Calculated properties

Compound, Symmetry, System, Functional, Result
tetragonal Cu2Ir4TiZr, No. 123, "(100) plane strained biaxially by +2%, remaining dimensions unchanged", DFT (PBEsol), density of states within about 0.4 eV of the Fermi energy 0.740 states/eV per atom; energy relative to the unstrained structure 17.34 meV/atom; average in-plane stress (σxx + σyy)/2 (tensile > 0) 10.02 GPa
NbMoSe4, P-3m1, -3% uniaxial strain along [11-20], rev-vdW-DF2, density of states within about 0.4 eV of the Fermi energy 0.427 states/eV per atom; energy relative to the unstrained structure 9.337 meV/atom; stress along the uniaxial loading direction (positive for tension) -4.653 GPa